With optPBE-vdW, we obtain for carbon replacing nitrogen (C(N)) (site 1 of 3) in hexagonal HfNb2N3 in P-6m2, #187 (1 in 24) (remark: doubtful: it includes the strain energy of another functional's geometry) a ΔE_sub of 1.4 eV.
With r2SCAN, we obtain for a tetragonal Fe5Co4(1 1 0) slab in I4/mmm, #139 (11.9 Å film) a magnetic moment of 2.4 μB per atom.
With r2SCAN, we obtain for a tetragonal TiCo2Al2(1 1 0) slab in I4mm, #107 (11.9 Å film) a DOS within ~0.2 eV of EF of 0.706 states/eV per atom.
With PBEsol, we obtain for iron replacing niobium (Fe(Nb)) (4-fold site) in tetragonal Ba2Nb5O9 in P4/mmm, #123 (1 in 10) a DOS within ~0.4 eV of EF of 0.250 states/eV per atom, a spin polarization near the Fermi level of -7.43 %, a net magnetic moment of the simulation cell (spin only) of 2.29 Bohr magnetons and a highest spin magnetic moment among all atomic sites of 2.349 Bohr magnetons.
Calculations on trigonal KAgReCl6 in P312, #149 with PBEsol yield a magnetic moment of 0.3 μB per atom.
Calculations on a neutral Si-on-Ni antisite in La2NiCuSi4 in Amm2 (32-atom cell, from the pure elements) with r²SCAN+rVV10 yield an energy of formation of 1.5 eV.
With SCAN+rVV10, we obtain for a 2D sheet of monoclinic Hf2SnSSe5 in Cm, #8 (2 layers) an ionisation energy of 6.2 eV.
With PBEsol+D3(BJ), we obtain for rhombohedral Cs2K2HgSb2 in R-3m, #166 (remark: doubtful: it includes the strain energy of another functional's geometry) a heat of formation of -0.4 eV/atom.
With PBEsol, we obtain for antimony replacing selenium (Sb(Se)) in orthorhombic Cs2MnSe2 in Ibam, #72 (1 in 12) (remark: not the ground state) a net magnetic moment of the simulation cell (spin only) of 29 Bohr magnetons and a highest spin magnetic moment among all atomic sites of 4.229 Bohr magnetons.
Calculations on monoclinic HgZn4SeS3Te in Pm, #6 with PBEsol yield a heat of formation of -0.5 eV/atom.
With HSE06, we obtain for a trigonal In2Al2N3P(11-20) slab in P3m1, #156 (6.8 Å film) a calculated minimum direct band gap of 1.508 eV.
With HSE06, we obtain for Zr substituting for La in MgLaIr2Ge2 in P-3m1 (1 in 6) a DOS within ~0.4 eV of EF of 0.501 states/eV per atom.
Calculations on a neutral vacant indium site (Va(In)) (site 2 of 4) in trigonal In4N3As in P3m1, #156 (32-atom cell, from the pure elements) with PET-OMat-S (machine-learned potential) yield an energy of formation of 3.3 eV.
Calculations on a hexagonal Mg3RuRh2Sn3(10-10) slab in P-62m, #189 (6.5 Å film) with rMS-RPBEl yield a work function φ of 4.1 eV.
With r2SCAN, we obtain for a tetragonal Ba2UCuO6(1 0 0) slab in I4/m, #87 (5.7 Å film) a magnetic moment of 0.1 μB per atom.
Calculations on zinc replacing lithium (Zn(Li)) in tetragonal Li2CrF6 in P4_2/mnm, #136 (1 in 8) with LDA+U yield a calculated maximum gap around the Fermi energy of 1.602 eV and a calculated electronic gap between occupied and empty levels of 0.000 eV.
Calculations on a hexagonal Mg3Y3Pt2Al(10-10) slab in P-62m, #189 (6.4 Å film) with r²SCAN+SOC (remark: doubtful) yield a DOS within ~0.2 eV of EF of 0.656 states/eV per atom.
Calculations on a tetragonal Ta2Mn(0 0 1) slab in I4/mmm, #139 (19.3 Å film) with MACE-MPA-0 (machine-learned potential) yield a surface energy γ of 2.5 J m-2.
Calculations on a (110)-oriented film of Cs2RbScF6 (about 13 Å thick (on the ordered crystal's own axes), with Cl for the outermost F) with HISS+SOC yield an electron affinity (EA) of 2.0 eV.
With r2SCAN, we obtain for a neutral vacant hafnium site (Va(Hf)) in hexagonal HfAuAl in P6_3/mmc, #194 (36-atom cell, from the pure elements) (remark: doubtful: the cell's symmetry or starting geometry may have kept it from a lower structure) an energy of formation of 1.1 eV.
Calculations on Co3Ni in Pm-3m with r2SCAN (remark: doubtful) yield an average Fermi velocity of 3.805 10⁵ m/s.
Calculations on a monoclinic Au2Ag3Zn6(1 0 0) slab in C2/m, #12 (18.7 Å film) with r2SCAN yield an average nearest-neighbor distance of 2.620 Å, a slab thickness d between the centres of the outermost atoms of 16.81 Å and a separation of the closest pair of atoms of 2.528 Å.
Calculations on a tetragonal RbLiSe(1 0 0) slab in P4/nmm, #129 (11.4 Å film) with vdW-DF-C09 yield an electron affinity (EA) of 1.6 eV.
With r2SCAN, we obtain for a neutral Ti-on-Nb antisite in TiNbRu2 in P4/mmm (32-atom cell) an avg. 1NN radial relaxation around the defect (+ outward, − inward) of -0.044 Å and a max. displacement of host atoms of 0.132 Å.